tetragonal strontium lanthanum gallium oxide SrLaGaO4 [I4mm] by r2SCAN -> volume 13.3 Å³/atom
K5CuSb2 [R-3m] by r2SCAN -> volume 35.8 Å³/atom
trigonal potassium rhodium selenide KRhSe2 [P-3m1] by PET-MAD-S 1.6 (machine-learned potential) -> volume 23.0 Å³/atom
rhombohedral palladium tin antimonide Pd2Sn4Sb [R-3m] by PBEsol -> volume 23.7 Å³/atom